First-principles data

Crystal & Case & Theory & Remark & Molecular E$_{ads}$, negative for exothermic adsorption [eV] \\
\hline
bare W(110) surface & tetrakis(dimethylamido)hafnium adsorbed on a full inhibitor layer of hexanethiol (bound by HexSH → C6H13S* + ½ H2; 6.1 per nm²), less one molecule per cell,, 1.48 nm² cell & optB88-vdW//r²SCAN+rVV10 & not checked against measurements; the reference layer relaxed to a lower form & -1.03 \\
amorphous SiO$_{2}$ film surface with an areal OH density of 4.1/nm² & bis(ethylcyclopentadienyl)ruthenium adsorbed on a full inhibitor layer of acetic acid (bound by AcOH + OH* → C2H3O2* + H2O; 3.4 per nm²), 1.45 nm² cell & rev-vdW-DF2//r²SCAN+rVV10 & not checked against measurements; one patch of a glass that a learned potential made; the slab has a lower form & -0.74 \\
β-Si$_{3}$N$_{4}$(0001) terminated with 6.0 Cl/nm² and 6.0 NH/nm² & Mo(CO)6 adsorbed, 1.50 nm² cell & optB88-vdW//r²SCAN+rVV10 & not checked against measurements & -0.48 \\
bare Ru(0001) & dicarbonyl(cyclopentadienyl)(ethyl)ruthenium adsorbed on a full inhibitor layer of butanethiol (bound by BuSH → C4H9S* + ½ H2; 5.7 per nm²), less one molecule per cell,, 1.57 nm² cell & r²SCAN+rVV10 & not checked against measurements & -0.60 \\